First-principles data

With DFT (r2SCAN), we obtain for LaLuO3 in Cm a crystallographic density Dx of 8.08 g cm⁻³, an energy relative to competing phases of 60 meV/atom and a cohesive energy of the solid of 7.08 eV atom⁻¹. Calculations on Ca12Bi8Sc11NbS16 in P-3m1 with r²SCAN+rVV10 (remark: the magnetic order is undecided) yield a magnetic moment per atom of 0.0 Bohr magnetons per atom. With DFT (r2SCAN), we obtain for the (101) surface of Mo3GaSi5 in Pnma an electron work function of 4.4 eV. With r²SCANh, we obtain for Ca23PtSb8(BO3)8 in P3 (remark: the magnetic order is undecided) a magnetic moment per atom of 0.0 Bohr magnetons per atom. Calculations on CaNiO3 in R-3 with r²SCAN+U+rVV10 yield a magnetic moment per atom of 0.0 Bohr magnetons per atom. Calculations on AlGeO2(AsO4) in P1 with r²SCAN+rVV10 yield a B0 of 40 GPa. With DFT (r2SCAN), we obtain for RbHf2Zr2N5 in R3m a B0 of 173 GPa. Calculations on HfZr2Sb2N2 in R-3m with DFT (r2SCAN) yield a magnetic moment per atom of 0.0 Bohr magnetons per atom. With r²SCAN+rVV10, we obtain for LiBaMgAlSiN4 in P4_2 a ΔHf of -1.2 eV atom⁻¹. Calculations on SeS2 in C2 with r²SCAN+rVV10 yield a B0 of 18 GPa. Calculations on Hg3W8S16 in P-3m1 with DFT (r2SCAN) yield a ΔHf of -0.8 eV atom⁻¹. Calculations on Cs6W2O9 in I4/m with hybrid DFT (HSE06) yield a calculated energy gap of 3.2 eV. Calculations on Ca2NdAg2 in P4/mbm with DFT (r2SCAN) yield a mean atomic volume of 29 Å3/atom. With r²SCAN+rVV10, we obtain for BaCu2O4 in Pnma a mean atomic volume of 15 Å3/atom. Calculations on ScAl7N8 in Cm with DFT (r2SCAN) yield a crystallographic density Dx of 3.30 g cm⁻³, an energy relative to competing phases of 84 meV/atom and a cohesive energy of the solid of 5.83 eV atom⁻¹. Calculations on Ge9Te4S16 in I-4 with DFT (r2SCAN) yield a magnetic moment per atom of 0.0 Bohr magnetons per atom. Calculations on CuIn31P31I in R3m with r²SCAN+rVV10 yield a ΔHf of -0.3 eV atom⁻¹. Calculations on RhIr8HgAl8 in P4/nmm with DFT (r2SCAN) yield a mean atomic volume of 14 Å3/atom. With DFT (r2SCAN), we obtain for Re3Al2B in P4_132 a mean atomic volume of 13 Å3/atom. With DFT (r2SCAN), we obtain for Ni2ZrSi in P63/mmc (remark: the magnetic order is undecided) a largest local moment of 0.11 Bohr magnetons, a μ0M of 0.05 T, a magnitude of the spin polarisation P at the Fermi energy of 38 % and an energy change from FM to the most stable non-FM ordering of 1 meV per magnetic atom. With r²SCAN+rVV10, we obtain for ZnBe3Se4 in Pmm2 a B0 of 78 GPa. With DFT (r2SCAN), we obtain for In2TeSe2 in R3m a ΔHf of -0.6 eV atom⁻¹. Calculations on CsAc3Sb2Te2 in R-3m with the study of doping limits (r²SCAN+rVV10, against HSE06's band edges) yield a lowest Fermi level attainable by p-type doping, referenced to the VBM of 0.35 eV and an n-type pinning energy below the CBM of -0.83 eV. With r²SCAN+D3, we obtain for K(HNO3)2(NO3) in P1 a crystallographic density Dx of 2.13 g cm⁻³ and an energy relative to competing phases of 7 meV/atom.